DFT results

Compound  Space group  Theory  Wavenumber of the most intense infrared band [cm-1]  Integrated molar absorption coefficient of the strongest IR band [km/mol]  Total integrated IR intensity [km/mol]  Highest LO frequency of the IR-active modes [cm-1]  experimental value
NASICON-type MgTi₄(PO₄)₆  -  r2SCAN meta-GGA  941  11068  53343  1289  -
triclinic Ti₂Se₉  #2  r²SCAN+rVV10 and r²SCAN  245  758  1857  339  -
B1 RbBr  -  r²SCAN+rVV10 and r²SCAN  96  90.9  90.9  130  zone-centre LO phonon = 127 cm⁻¹ (infrared reflectivity oscillator fit)
trigonal CaBe₂As₂  #164  r2SCAN meta-GGA  413  1309  2464  501  -
saltonseaite (K₃NaMnCl₆)  -  r²SCAN+U+rVV10 and HSE06  184  358  1376  260  -
orthorhombic Pb₂Sb₂O₇  #46  r2SCAN meta-GGA  602  1143  9780  758  -
orthorhombic NiTi₂O₅  #63  r²SCAN+U and HSE06  375  3107  11186  889  -
orthorhombic Ba₂ScAlTe₅  #36  r²SCAN+rVV10 and r²SCAN  155  662  2392  358  -
triclinic CaZnSi₃O₈  #2  r2SCAN meta-GGA  923  1225  9121  1216  -
monoclinic C₈H₈Cl₂CoN₂S₂  #15  r²SCAN+rVV10 and HSE06  3345  1921  9306  3489  -
hexagonal La₃FeAlS₇  #173  r²SCAN and HSE06  258  998  6216  495  -
orthorhombic Ca₅Al₂Si₂N₈  #60  r2SCAN meta-GGA  850  1852  18229  992  -